Calculated properties

Crystal; Space group; Functional; Result
ScTaFeCo; F-43m, No. 216; r2SCAN; "unscreened Drude plasma frequency ħω_p 4.18 eV; lowest bulk plasmon energy 16.40 eV; absorptance averaged over the solar spectrum in the opaque limit 46 %; visible transmittance T_vis at a film thickness of 10 nm 17 %; average interband ε₂ between 800 and 2500 nm 22"
β-BiI; C2/m, No. 12; r2SCAN+rVV10; "average Bader volume of Bi 34.0 Å³; average Bader volume of I 46.9 Å³"
RbSbP2S6; P21; r2SCAN+rVV10; atomic volume 25.4 Å^3/atom
Ca3PdSn5; P-62m, No. 189; r2SCAN; "unscreened Drude plasma frequency ħω_p 4.22 eV; lowest principal unscreened plasma frequency 3.67 eV; lowest bulk plasmon energy 12.58 eV; negative of the ratio of the real to the imaginary part of the permittivity at 633 nm 0.16; absorptance averaged over the solar spectrum in the opaque limit 41 %; visible transmittance T_vis at a film thickness of 10 nm 23 %"
MgCuSn; P-62m, No. 189; r2SCAN; "Cu 3d PDOS at E_F (states/eV/Cu atom) 0.063; Sn 5s PDOS at E_F (states/eV/Sn atom) 0.052; Sn 5p PDOS at E_F (states/eV/Sn atom) 0.45"
SnGe; P6_3mc, No. 186; r2SCAN; "11 component of the elastic stiffness tensor in Voigt notation 108 GPa; 12 component of the elastic stiffness tensor in Voigt notation 32.6 GPa; 13 component of the elastic stiffness tensor in Voigt notation 21.2 GPa; 33 component of the elastic stiffness tensor in Voigt notation 125 GPa; 44 component of the elastic stiffness tensor in Voigt notation 29.4 GPa"
RbKAgI3; P2_1/m, No. 11; r2SCAN+rVV10; "average Bader volume of Rb 29.6 Å³; average Bader volume of K 22.1 Å³; average Bader volume of Ag 23.4 Å³; average Bader volume of I 54.5 Å³"
Sr2Mn2O4Se; Pnma, No. 62; r2SCAN; "11 component of the elastic stiffness tensor in Voigt notation 122 GPa; 12 component of the elastic stiffness tensor in Voigt notation 37.8 GPa; 13 component of the elastic stiffness tensor in Voigt notation 65.2 GPa; 22 component of the elastic stiffness tensor in Voigt notation 145 GPa; 23 component of the elastic stiffness tensor in Voigt notation 43.8 GPa; 33 component of the elastic stiffness tensor in Voigt notation 118 GPa"